Within r²SCAN, a lithium-on-aluminum substitution in alpha-alumina (R3̄c) (spin magnetic moments of 1 and 0 μB in charge states -1 and -2, respectively) (remark: less sure for a partly filled level; from an extrapolated curve; such barriers missed their lab check, and real ones can be far lower) is found to have a classical hole capture barrier at charge -2 from the configuration coordinate diagram of 0.04 eV and a Marcus hole-capture barrier, q = -2 of 0.03 eV.

Within HSE, In_i near the a-Al₂O₃/a-InGaZn₄O₇ interface (1.6 Å past interface 2 into the amorphous InGaZn₄O₇, for q = +3 bound to 5 O, for q = +1 bound to 4 O + 1 Zn) (remark: one site in one model; a metastable level; the glass itself may hold the carrier; includes a wider rearrangement of the stack; the defect moves or rebonds away from this site; not converged with the cell's size; this method missed its lab check) is found to have a thermodynamic charge-state transition energy (+2/+1) measured from the valence band top of amorphous InGaZn₄O₇ of 2.22 eV, an Ec − E(+2/+1), amorphous InGaZn₄O₇ of 0.25 eV, a thermodynamic charge-state transition energy (+2/+1) measured from the valence band top of amorphous Al₂O₃ of 2.37 eV and an Ec − E(+2/+1), amorphous Al₂O₃ of 3.07 eV.

A Ga atom (bonded to 5 O; 2.92 Å from the defect) at interstitial H (charge -1; as H on metal; nearest metals In at 1.8 Å, Ga at 2.9 Å, Ga at 3.0 Å, Ga at 3.2 Å and Ga at 3.3 Å) in amorphous In-Ga oxide (In:Ga = 1:1) was studied in r²SCAN (remark: such values missed their lab check; a learned potential made the glass; usually not the lowest form at this charge), where its ⁷¹Ga NMR quadrupolar coupling parameter C_Q equals 17.2 MHz and its quadrupolar asymmetry equals 0.55.

Within CCSD(T)//ωB97X-D3(BJ), the gas-phase insertion Ti(CH3)Cl3 + SiCl2 → Ti(SiCl2CH3)Cl3 (remark: the same calculation in ωB97M-V missed its lab check on transition metals' reaction enthalpies) is found to have an enthalpy change from reactants to products at 298 K of -153.7 kJ mol⁻¹.

Within LAK on r2SCAN+rVV10 geometries, 2H-MoS₂ (P63/mmc) containing 2.3×10²¹ cm⁻³ substitutional Te_S defects (6.25% of S sites) (layered bulk crystal, periodic neutral dopants, pristine r2SCAN+rVV10 cell, no SOC) (remark: not checked against measurements) is found to have a number of itinerant carriers in the host bands per dopant of 0.00.

Within r2SCAN+rVV10, the etch step (*Si)GeCl3 + Cl(g) → *Si• + GeCl4(g) (Cl• breaking the last Ge-Si back bond, from the Ge side) on Si(111) with one H bonded to every outermost Si atom (in-plane supercell area: 1.15 nm2) is found to have a ΔE_ZPE for the barrier measured from the adsorbed state of -0.01 eV.

w-Al₀.₇₅Sc₀.₂₅N with 4.17% of the anion sites occupied by C and 4.17% by O (zero external stress, single Al₃₆Sc₁₂C₂N₄₄O₂ SQS cell, lowest-lying free (unconstrained) switching path found, 48-f.u. cell) was studied in r2SCAN+rVV10, where its VTS per cation equals 22.64 Å^3, its c/a ratio at the transition state equals 1.513 and its computed electronic band gap (at the transition state) equals 2.88 eV.

HNMe2 adsorbed on bare monoclinic ZrO2(001) (coverage 0.93 per nm², intact) was studied in r2SCAN+rVV10 (remark: the surface is metastable, as it has a lower form), where its E_ads (negative for stable adsorption) equals -1.61 eV.